| Compound | Space group | System | Theory | Remark | Result | measured |
|---|---|---|---|---|---|---|
| rocksalt titanium nitride | Fm-3m, #225 | at 12 GPa | GFN1-xTB (tight binding) | without LO-TO splitting | maximum zone-center phonon frequency (no LO-TO splitting) 327 1/cm | - |
| RbGaCuN2 | P-4m2 | +3% uniaxial strain along [001], other dimensions held | DFT (LDA) | - | electronic density of states near the Fermi level (within about 0.2 eV) 0.777 states/eV per atom; ΔE vs. the undeformed cell 3.489 meV per atom | - |
| MoC | F-43m | - | DFT-PBEsol | - | density 7.145 g cm⁻³; average nearest-neighbor distance ⟨d_NN⟩ 2.012 Å; lattice parameter a 4.647 Å; mean distance d_avg of the 4 nearest atoms from the Mo site 2.012 Å | MoC (phase not stated): density = 8.88 g/cm³ (X-ray) |
| MnZnOTe | P3m1, #156 | (0001)-plane biaxial strain: +1% | DFT-PBE | - | perpendicular strain ε_⊥ along the (0001) normal -0.852 % | - |
| TaAs | I41md | -1.5% biaxial strain in the (001) plane | DFT (LDA) | - | softest optical mode frequency at q = 0 (negative if unstable) 128.6 1/cm | - |
| Hg3Cd | P63/mmc, #194 | - | TPSS | doubtful | electronic density of states near the Fermi level (within about 0.2 eV) 0.286 states/eV per atom | - |
| GaAlO3 | Pmn21, #31 | +1% biaxial (001) strain at constant perpendicular cell length | DFT-PBEsol | doubtful | directional harmonic mean hole mass ⟨1/m_h*⟩⁻¹ 2.519 mₑ | - |
| ScAlO3 (scandium aluminate) | R3c, #161 | - | MACE-MPA-0 (machine-learned potential) | - | shear modulus (VRH average) 102.8 GPa; polycrystalline Young's modulus (Hill) 259.0 GPa; elastic constant C11 367.7 GPa; elastic constant C12 159.9 GPa; elastic constant C13 91.52 GPa; elastic constant C33 249.1 GPa | ScAlO3 (perovskite, Pnma): shear modulus = 140 GPa (isotropic aggregate) |
| Nb4P2O | P-6m2, #187 | at 4 GPa | optB88-vdW | - | volume per atom 15.7 A^3/atom | - |
| Al2GaSb2As | P3m1 | - | PBE+D3(BJ) | - | elastic constant C44 27.52 GPa; Poisson's ratio (Voigt–Reuss–Hill average) 0.273; Vickers hardness predicted by an empirical model 4.546 GPa; longitudinal sound velocity v_l (polycrystalline) 4.633 km/s; polycrystalline transverse sound velocity 2.588 km/s; Debye temperature from elastic constants 285.1 K | - |
| CoNiSi4 | I41/amd, #141 | uniaxial strain ∥ [110]: +1.6%, transverse dimensions constant | DFT-PBE | - | calculated band gap E_g 0.00 eV | - |
| PtNi2 | I4/mmm, #139 | - | rev-vdW-DF2 | - | total magnetic moment per atom 0.52 Bohr magnetons per atom | - |
| V2WMoS8 | P-6m2, #187 | - | PBE+D3(BJ) | - | volume per atom 16.9 A^3/atom | - |
| CuSn4 | Ccce, #68 | +3% biaxial (010) strain at constant perpendicular cell length | PET-MAD-S 1.6 (machine-learned potential) | doubtful | ΔE vs. the undeformed cell 18.08 meV per atom; average in-plane normal stress (+ tensile, − compressive) 3.604 GPa | - |
| NbHfO4 | Cmmm, #65 | - | PET-OMat-S (machine-learned potential) | - | softest optical mode frequency at q = 0 (negative if unstable) 100.5 1/cm | - |
| Li4NbO4 | I4/m | -1.5% uniaxial strain along [100] | DFT-PBEsol | - | calculated band gap E_g 0.00 eV | - |
| CrMnS2 | P4/mmm, #123 | - | SevenNet-l3i5 (machine-learned potential) | without LO-TO splitting | maximum zone-center phonon frequency (no LO-TO splitting) 248 1/cm | - |
| WMo | R3, #146 | (10-10)-plane biaxial strain: -3.6% | DFT-r2SCAN | - | cell parameter along the c axis 8.425 Å; density 14.95 g cm⁻³; average nearest-neighbor distance ⟨d_NN⟩ 2.551 Å; shortest W–X distance (X in the first shell) 2.480 Å; first-shell W bond distance (max.) 3.207 Å; perpendicular strain ε_⊥ along the (10-10) normal 4.061 % | - |
| AuCo4Al5 | Cm, #8 | - | SCAN | doubtful: it includes the strain energy of another functional's geometry | formation energy -0.40 eV per atom | - |
| Ni2SiGe | Pmc21, #26 | - | DFT-PBEsol | - | formation energy -0.46 eV per atom | - |
| SnGeO2 | - | 2D sheet | rev-vdW-DF2 | - | average nearest-neighbor distance ⟨d_NN⟩ 2.014 Å; thickness d from the bottommost to the topmost atom 8.214 Å; lattice parameter a 3.194 Å; unit-cell edge length b 4.060 Å; mean distance d_avg of the 3 nearest atoms from the O site 2.066 Å | - |
| WMoS3Se | P3m1 | - | r2SCAN+D3(BJ) | - | volume per atom 18.5 A^3/atom | - |
| Ge3C | Pmn21, #31 | - | DFT-PBE | - | polycrystalline transverse sound velocity 3.570 km/s; Debye temperature from elastic constants 449.8 K | - |
| In5P4As | R3m, #160 | (0001)-plane biaxial strain: -1.5% | GFN1-xTB (tight binding) | - | volume per atom 26.4 A^3/atom | - |